DFT results

r2SCAN+rVV10 predicts that Pb₃SnTe₄ (space group R3̄m, no. 166) has a theoretical density of 7.69 g/cm³, an E_hull (compound itself excluded from the hull) of 3 meV/atom and a cohesive energy E_c of 3.26 eV per atom.
r2SCAN predicts that Ga₁₆Sn₇TcO₃₂ (space group Cm, no. 8) has a theoretical density of 5.10 g/cm³, an E_hull (compound itself excluded from the hull) of 126 meV/atom and a cohesive energy E_c of 4.72 eV per atom.
r2SCAN+rVV10 gives Y₂Hf₂N₃ (space group R3̄m, no. 166) a theoretical density of 9.23 g/cm³, an E_hull (compound itself excluded from the hull) of 123 meV/atom, a cohesive energy E_c of 6.87 eV per atom and a total density of states (TDOS) at E_F of 0.43 per eV per atom.
r2SCAN+rVV10 predicts that melilite-type Ba₂CdGe₂O₇ has a theoretical density of 5.23 g/cm³, an E_hull (compound itself excluded from the hull) of -5 meV/atom and a cohesive energy E_c of 5.16 eV per atom.
PBEsol predicts that Ba₇ZrTa₁₆O₄₈ (space group P1, no. 1) has a theoretical density of 7.13 g/cm³ and an E_hull (compound itself excluded from the hull) of 59 meV/atom.
r2SCAN+rVV10 gives 1T-NbS₂ a theoretical density of 4.47 g/cm³, an E_hull (compound itself excluded from the hull) of 43 meV/atom, a cohesive energy E_c of 5.49 eV per atom and a total density of states (TDOS) at E_F of 0.64 per eV per atom. When NbS2 (phase not stated) is measured, the density is 4.4 g/cm³ and the cohesive energy is 5.68 eV per atom.
r2SCAN gives Li6HfZr2N6 (space group P-31m) a theoretical density of 5.37 g/cm³, an E_hull (compound itself excluded from the hull) of 1 meV/atom and a cohesive energy E_c of 5.06 eV per atom.
r2SCAN predicts that Hf₃Fe₈Al (space group R3m, no. 160) has a theoretical density of 9.99 g/cm³, an E_hull (compound itself excluded from the hull) of 18 meV/atom, a cohesive energy E_c of 5.23 eV per atom and a total density of states (TDOS) at E_F of 0.41 per eV per atom.
LDA gives L10 TiGa (space group P4/mmm) a theoretical density of 6.69 g/cm³, an E_hull (compound itself excluded from the hull) of -31 meV/atom and a total density of states (TDOS) at E_F of 0.66 per eV per atom.
r2SCAN gives Fe₅Ga (space group Cmmm, no. 65) a theoretical density of 7.99 g/cm³, an E_hull (compound itself excluded from the hull) of 23 meV/atom, a cohesive energy E_c of 4.43 eV per atom and a total density of states (TDOS) at E_F of 0.52 per eV per atom.
r2SCAN+rVV10 predicts that Ag₂PdPt₃S₈ (space group P2/m, no. 10) has a theoretical density of 7.20 g/cm³, an E_hull (compound itself excluded from the hull) of -5 meV/atom and a cohesive energy E_c of 4.20 eV per atom.
r2SCAN predicts that Hf₃As (space group C2/c, no. 15) has a theoretical density of 12.71 g/cm³, an E_hull (compound itself excluded from the hull) of -42 meV/atom, a cohesive energy E_c of 6.21 eV per atom and a total density of states (TDOS) at E_F of 0.50 per eV per atom.